Q: What does DFT (r2SCAN) give for polar orthorhombic (Pca21) ZrO$_{2}$ with Ge on 3.12% of the cation sites and Ce on 3.12% of the cation sites (stress-free, Zr$_{30}$GeCeO$_{64}$ SQS supercell, one configuration) (remark: not checked against measurements)?
A: The ⟨ε$_{∞}$⟩ is 5.07.

Q: What does DFT (r2SCAN) give for N-doped ZnSe (F-43m, 3.4×10²⁰ cm⁻³, 1.56% of Se sites substituted) (periodically repeated neutral dopants, lattice constants fixed at the undoped r2SCAN values, no SOC) (remark: the same calculation in HSE06 missed its lab check)?
A: The calculated energy gap change of the dopant-free host with an equal number of holes in a homogeneous neutralizing background is 0.009 eV, the blue shift of the absorption edge of the undoped host at the same hole concentration in jellium is 0.195 eV, the optical mass of the pristine host at the same hole density with compensating jellium is 0.682 m_e and the unscreened plasma energy of the undoped host at the same hole concentration with a jellium background is 0.833 eV.

Task: estimate the G0W0@ωB97X-D3(BJ)//ωB97X-D3(BJ) result for gaseous InCl2(NSi2H6) (name: dichloro(disilylamido)indium) (remark: not checked against measurements).
Answer: binding energy of occupied level 2 counted down from the HOMO, degenerate levels counted once 11.5 eV, binding energy of occupied level 3 counted down from the HOMO, degenerate levels counted once 11.8 eV, binding energy of occupied level 4 counted down from the HOMO, degenerate levels counted once 12.3 eV, binding energy of occupied level 5 counted down from the HOMO, degenerate levels counted once 12.4 eV, binding energy of occupied level 6 counted down from the HOMO, degenerate levels counted once 12.7 eV and binding energy of occupied level 7 counted down from the HOMO, degenerate levels counted once 12.8 eV

Task: estimate the HSE06 on r2SCAN geometries result for a Ga atom (bonded to 5 O; 3.84 Å from the defect) at interstitial H (charge -1; as H on metal; nearest metals In at 1.8 Å, Ga at 2.0 Å, Zn at 2.0 Å, Ga at 2.8 Å and Ga at 3.1 Å) in amorphous In-Ga-Zn-O (In:Ga:Zn = 3:2:1) (remark: such values missed their lab check; a learned potential made the glass; usually not the lowest form at this charge).
Answer: ⁷¹Ga quadrupolar coupling constant C_Q 23.7 MHz

Task: estimate the DD-PBE0 on HSE06 geometries result for a S$_\text{O}$-H$_\text{i}$ pair in monoclinic hafnia (charge 0, spin 1/2, on the O site with 3 Hf at a mean 2.08 Å, about C1 symmetry, nucleus: S with 1 H at 1.84 Å and 3 Hf at 2.39 to 2.57 Å, part of the defect, 1.84 Å from the atom with the most spin) (remark: this charge is never the stable one; the isotropic part lacks core polarization).
Answer: A$_{iso}$(³³S) 18.7 MHz and anisotropic ³³S hyperfine parameter b (A∥ = a + 2b) 33.0 MHz

Q: What does RPBE//rev-vdW-DF2 give for AlCl3 adsorbed on Al-terminated θ-CuAl2(001) precovered with 1.1 iPr-amd per nm² (1.83 nm² cell, iPr-amd: N,N'-diisopropylacetamidinate) (remark: the same calculation in rev-vdW-DF2 missed its lab check on clean surfaces)?
A: The adsorption energy (negative values indicate binding) is -0.86 eV.

Task: estimate the r2SCAN molecular dynamics result for one impact of a neutral 4 eV Xe atom on Pt(111) without adsorbates (incident axis tilted 45° from the surface normal, two top-layer Pt atoms 1.61 and 0.84 Å off axis, slab T = 0 K, depth from the top host atom (+ below, − above)) (remark: one trajectory, not a mean).
Answer: E$_{kin}$,proj(t = 142.4 fs) 2.15 eV, E$_{kin}$,proj(t = 178.4 fs) 2.48 eV, E$_{kin}$,proj(t = 244.4 fs) 2.84 eV, E$_{kin}$,proj(t = 304.4 fs) 2.84 eV, E$_{kin}$,proj(t = 334.4 fs) 2.82 eV and E$_{kin}$,proj(t = 394.4 fs) 2.78 eV

Task: estimate the r2SCAN+rVV10 result for a surface Pd atom (bonded to 9 Pd, and to 2 C of the adsorbate; 0.4 Å above the adsorbate-free surface's top heavy atom) beside reacted Mo(CO)6 (split into C5MoO5 (on Pd) and CO (on Pd)) on uncovered (111) face of palladium (at a coverage of 0.95/nm²) (remark: other products may be lower).
Answer: min. Pd-Pd bond distance 2.75 Å, largest bonded Pd–Pd distance 3.08 Å, shortest Pd–C bond length to the adsorbate 2.19 Å and longest surface–adsorbate Pd–C bond 2.28 Å